{"formula": "B2 BeRh(310) surface", "xc": "DFT-r2SCAN", "workfunction [eV]": 4.45}
{"formula": "Ni9Si", "sg": "Cmmm", "case": "(131) surface", "xc": "DFT-r2SCAN", "workfunction [eV]": 4.67}
{"formula": "Lu3Y3MoAs2", "sg": "P-62m", "case": "(10-10) surface", "xc": "DFT-PBEsol", "workfunction [eV]": 2.86}
{"formula": "Au3CuTa8(001) surface", "sg": "P4/mmm", "xc": "DFT-r2SCAN", "workfunction [eV]": 4.58}
{"formula": "Ag2SbSm5(211) surface", "sg": "I4/mcm", "xc": "r2SCAN+rVV10", "workfunction [eV]": 3.31}
{"formula": "NiRhBi4", "sg": "P21/c", "case": "(010) surface, no spin", "xc": "r2SCAN+rVV10", "workfunction [eV]": 4.33}
{"formula": "Pt2CuSi", "sg": "Pnma", "case": "(011) surface", "xc": "DFT-r2SCAN", "workfunction [eV]": 5.10}
{"formula": "Ca4InO(130) surface", "sg": "Cmcm", "xc": "r2SCAN+rVV10", "workfunction [eV]": 3.09}
{"formula": "AlCa4Si3(001) surface", "sg": "P-1", "xc": "DFT-r2SCAN", "workfunction [eV]": 2.39}
{"formula": "Ca3GaO(211) surface", "sg": "Pm-3m", "xc": "DFT-PBEsol", "workfunction [eV]": 2.76}
{"formula": "AlGaMo(112) surface", "sg": "I41/amd", "xc": "DFT-r2SCAN", "workfunction [eV]": 4.48}
{"formula": "NiCu6Ge", "sg": "P4/mmm", "case": "(001) surface, no spin", "xc": "DFT-r2SCAN", "workfunction [eV]": 4.46}
{"formula": "Ba2GaO3ScSn(102) surface", "sg": "P4/nmm", "xc": "DFT-r2SCAN", "workfunction [eV]": 2.21}
{"formula": "BeLiPt2(110) surface", "sg": "Fm-3m", "xc": "DFT-r2SCAN", "workfunction [eV]": 4.18}
{"formula": "AlCSc2 MAX phase(10-10) surface", "xc": "DFT-PBEsol", "workfunction [eV]": 2.78}
{"formula": "ZrMnFe", "sg": "Imma", "case": "(001) surface", "xc": "DFT-r2SCAN", "workfunction [eV]": 3.64}